compound & symmetry & functional & formation energy per atom [eV/atom] \\
\hline
NaAu3O4 & Pm-3n & DFT (r2SCAN) & -0.48 \\
RbMn6O12 & P-1 & DFT (r2SCAN) & -2.08 \\
Cu2Ga2SeS3 & C2 & hybrid DFT (HSE06) & -0.70 \\
RuB2 & Pmmn & DFT (r2SCAN) & -0.31 \\
In2HfO5 & Pnma & DFT (r2SCAN) & -2.47 \\
Pb7Bi4Se13 & C2/m & r²SCAN+rVV10 & -0.57 \\
chalcopyrite CuGaS2 & I-42d & hybrid DFT (HSE06) & -0.73 \\
TiGeO4 & P-421m & DFT (r2SCAN) & -2.52 \\